calcite-type InBO₃ was studied in DFT-LDA, where its E_f equals -2.3 eV per atom.

Within GGA-PBEsol, LiPt₇ (Fm3̄m) is found to have an E_f of -0.2 eV per atom.

Within SevenNet-0 (machine-learned potential), TiIr₃O₈ (P2/m) is found to have an E_f of -1.3 eV per atom.

Al₂InBi₃ (P6/mmm) was studied in GGA-PBEsol, where its E_f equals 0.2 eV per atom.

Within RPBE, In4SbP3 (P-43m) (remark: doubtful: it includes the strain energy of another functional's geometry) is found to have an E_f of -0.2 eV per atom.

Within r²SCAN+D3(BJ), Cu₆GaSn (Pmm2) (remark: doubtful: it includes the strain energy of another functional's geometry) is found to have an E_f of 0.0 eV per atom.

Within MACE-MPA-0 (machine-learned potential), HfWCGe (R3m) is found to have an E_f of -0.4 eV per atom.

CeFeSi (P4/nmm) was studied in MACE-MPA-0 (machine-learned potential), where its E_f equals -0.6 eV per atom.

Within PET-MAD-S 1.6 (machine-learned potential), RuCu₂Al₆ (Cmmm) is found to have an E_f of -0.2 eV per atom.

Within SevenNet-0 (machine-learned potential), Lu₄PtCd (F4̄3m) is found to have an E_f of -0.6 eV per atom.

Within PET-OMat-S (machine-learned potential), Sr₃GaN₃ (P6₃/m) is found to have an E_f of -0.7 eV per atom.

LaCo3Ni2In (P63/mmc) was studied in GGA-PBE, where its E_f equals -0.2 eV per atom.